Calculated properties

r²SCAN gives CoAl [Pm-3m] ([001] shear on (110) at fixed hydrostatic p = 4 GPa, other σ_ij relaxed, σ and ε taken with respect to the unsheared state at p) (remark: run without spin, though a magnetic state lies lower at the highest stress) a volumetric strain at a shear strain of 21% of 3.0 %, a volumetric strain at a shear strain of 24.5% of 3.9 %, a volumetric strain at a shear strain of 28% of 4.8 %, a volumetric strain at a shear strain of 31.5% of 5.9 % and a volumetric strain at a shear strain of 35% of 6.8 %.

harmonic transition-state theory on r2SCAN+rVV10//rev-vdW-DF2 gives *Ir(CH₂CHCH₂)₃ → *Ir(CH₂CHCH₂)₂(CH₂CCH₂) + *H on NH*-precovered Ir(111), 3.7 NH* nm⁻² (supercell area of 1.61 nm²) (remark: the same calculation in rev-vdW-DF2 missed its lab check on clean surfaces' barriers; the layer rearranges into a lower form than its reference; counts from the reactant's rearranged layer; the top may be too high, as its layer is in a higher form than the reactant's; the search may have missed a lower arrangement of the layer; the barrier may be too low, as DFT didn't follow the whole path; may be too fast, as any rise to the separated fragments isn't counted) a 200 °C forward rate constant, log10(k/s⁻¹) of 10.6, a 300 °C forward rate constant, log10(k/s⁻¹) of 10.9 and a 400 °C forward rate constant, log10(k/s⁻¹) of 11.1.

HSE predicts that a vanadium atom occupying a Si lattice site in beta-Si₃N₄ (charge 0, spin 1/2, about Cs symmetry, nucleus: Si with 4 N at 1.71 to 1.74 Å, 2.96 Å from the atom with the most spin, mean of 2 alike) has an atomic spin population (Voronoi partitioning) of 0.005 electrons, a site-projected net spin of s character (PAW sphere) of 0.002 electrons and a spin-up minus spin-down p occupation in the atom's PAW sphere of 0.004 electrons.

PBEsol on HSE06 geometries predicts that the vacancy paired with Ga on a lattice site in diamond-cubic Ge (experimental lattice parameters, q = 0, S = 1/2, approximately Cs symmetry) (remark: sensitive to the k-mesh) has a sum of Ga atomic spin populations of 0.01 electrons and a sum of Ge atomic spin populations of 0.99 electrons.